Simulation summary

At the ωB97X-D3(BJ) level, gaseous SbO2 (name: antimony dioxide) shows an E_ZPE of 0.103 eV. According to ωB97X-D3(BJ), gaseous SiMe3(dmae) (name: (2-dimethylaminoethoxy)trimethylsilane) has an E_ZPE of 7.010 eV. At the ωB97X-D3(BJ) level, gaseous Ge(SH)⁻ (triplet, anion of: (sulfanyl)germanium) shows an E_ZPE of 0.223 eV. According to ωB97X-D3(BJ), gaseous SiCl3(OMe)⁻ (doublet, anion of: trichloro(methoxy)silane) has an E_ZPE of 1.276 eV. At the ωB97X-D3(BJ) level, gaseous ZrCpH2 (name: (cyclopentadienyl)dihydridozirconium) shows an E_ZPE of 2.573 eV. At the ωB97X-D3(BJ) level, gaseous Hf(SiCl3)Cl3⁺ (doublet, rearranged, cation of: trichloro(trichlorosilyl)hafnium) shows an E_ZPE of 0.272 eV, a lowest harmonic wavenumber ν̃_min of 13 1/cm and a highest harmonic vibrational frequency of 651 1/cm. According to ωB97X-D3(BJ), gaseous SiH(SH) (name: hydrido(sulfanyl)silicon) has an E_ZPE of 0.471 eV. According to ωB97X-D3(BJ), gaseous GeH3(SMe)⁺ (doublet, cation of: (methanethiolato)germane) has an E_ZPE of 1.685 eV. At the ωB97X-D3(BJ) level, gaseous GeF(NH2)⁻ (doublet, anion of: amidofluorogermanium) shows an E_ZPE of 0.706 eV, a lowest harmonic wavenumber ν̃_min of 136 1/cm and a highest harmonic vibrational frequency of 3572 1/cm. At the ωB97X-D3(BJ) level, gaseous OsOF2⁻ (doublet, anion of: difluorooxoosmium) shows an E_ZPE of 0.162 eV. According to ωB97X-D3(BJ), gaseous HfClBr (name: bromochlorohafnium) has an E_ZPE of 0.040 eV. At the ωB97X-D3(BJ) level, gaseous CrCp (name: (cyclopentadienyl)chromium) shows an E_ZPE of 2.258 eV. At the ωB97X-D3(BJ) level, gaseous BaBr⁻ (singlet, anion of: barium monobromide) shows an E_ZPE of 0.012 eV and a harm. freq. of 193 1/cm. At the ωB97X-D3(BJ) level, gaseous CoCl2(AsH3) (name: (arsine)dichlorocobalt) shows an E_ZPE of 0.739 eV, a lowest harmonic wavenumber ν̃_min of 48 1/cm and a highest harmonic vibrational frequency of 2355 1/cm. At the ωB97X-D3(BJ) level, gaseous Ti(C5Me5) (name: (pentamethylcyclopentadienyl)titanium) (remark: a ground state's spin is unsure) shows an E_ZPE of 6.056 eV. At the ωB97X-D3(BJ) level, gaseous PH2⁻ (singlet, anion of: phosphorus dihydride) shows an E_ZPE of 0.357 eV. At the ωB97X-D3(BJ) level, gaseous InCl2⁻ (singlet, anion of: indium dichloride) shows an E_ZPE of 0.035 eV. At the ωB97X-D3(BJ) level, gaseous Rh(SiH3)(CO)2⁻ (doublet, anion of: dicarbonyl(silyl)rhodium) shows an E_ZPE of 1.081 eV. According to ωB97X-D3(BJ), gaseous PHF⁻ (singlet, anion of: fluorohydridophosphorus) has an E_ZPE of 0.238 eV. At the ωB97X-D3(BJ) level, gaseous RhCl2(NH2)⁻ (doublet, anion of: amidodichlororhodium) shows an E_ZPE of 0.748 eV, a lowest harmonic wavenumber ν̃_min of 108 1/cm and a highest harmonic vibrational frequency of 3635 1/cm. According to ωB97X-D3(BJ), gaseous GaCl2(OSiMe3)⁺ (doublet, cation of: dichloro(trimethylsiloxo)gallium) has an E_ZPE of 3.165 eV. According to ωB97X-D3(BJ), gaseous AuH⁺ (doublet, cation of: gold monohydride) has an E_ZPE of 0.138 eV and a harm. freq. of 2234 1/cm. According to ωB97X-D3(BJ), gaseous SiHFI2 (name: fluorodiiodosilane) has an E_ZPE of 0.379 eV, a lowest harmonic wavenumber ν̃_min of 86 1/cm and a highest harmonic vibrational frequency of 2316 1/cm. At the ωB97X-D3(BJ) level, gaseous SbMe2(NCO)⁻ (doublet, anion of: (isocyanato)dimethylantimony) shows an E_ZPE of 2.290 eV. According to ωB97X-D3(BJ), gaseous Hf(NMe2)3⁻ (singlet, anion of: tris(dimethylamido)hafnium) (remark: more diffuse functions might bind the anion more) has an E_ZPE of 6.584 eV. At the ωB97X-D3(BJ) level, gaseous MoO2Br⁺ (singlet, cation of: bromodioxomolybdenum) shows an E_ZPE of 0.211 eV. At the ωB97X-D3(BJ) level, gaseous Ga(EtCp)Me (name: (ethylcyclopentadienyl)(methyl)gallium) shows an E_ZPE of 4.778 eV. At the ωB97X-D3(BJ) level, gaseous SnCl4(NCMe) (name: (acetonitrile)tetrachlorotin) shows an E_ZPE of 1.420 eV. At the ωB97X-D3(BJ) level, gaseous YCl3(C2H4)⁺ (doublet, in loosely held pieces, cation of: trichloro(ethylene)yttrium) (remark: DFT may falsely share the charge between the ion's pieces) shows an E_ZPE of 1.525 eV. According to ωB97X-D3(BJ), gaseous WF3(OH) (name: trifluoro(hydroxo)tungsten) has an E_ZPE of 0.541 eV, a lowest harmonic wavenumber ν̃_min of 108 1/cm and a highest harmonic vibrational frequency of 3963 1/cm. At the ωB97X-D3(BJ) level, gaseous YCl2(NCO)⁺ (doublet, cation of: dichloro(isocyanato)yttrium) shows an E_ZPE of 0.395 eV, a lowest harmonic wavenumber ν̃_min of 45 1/cm and a highest harmonic vibrational frequency of 2208 1/cm. At the ωB97X-D3(BJ) level, gaseous HfF4(NMe3) (name: tetrafluoro(trimethylamine)hafnium) shows an E_ZPE of 3.601 eV.